Calculated properties

Cs5H4Br (C2/m) was studied in HSEsol, where its calculated minimum direct band gap equals 3.716 eV. the Sc5MnCu4(1 1 0) surface (P4/mmm) (6.7-Å-thick slab) was studied in r²SCAN (remark: doubtful), where its DOS spin polarization near EF equals -1.84 %. Within HSE, the Mg2YCu2Ge2(11-20) surface (R-3m) (6.3-Å-thick slab) (remark: doubtful: the cells may differ in a second way, such as a distortion that only some of them made, so their differences needn't come from the stated change) is found to have a work function φ of 4.25 eV. Within MS1, Sc replacing Ta (ScTa) (next to 3 S and 3 Se) in Ta2Mo2S5Se3 (P3m1) (site fraction 1/6) is found to have a density of electronic states g(E) within roughly 0.4 eV on either side of the Fermi level of 0.310 states/eV per atom.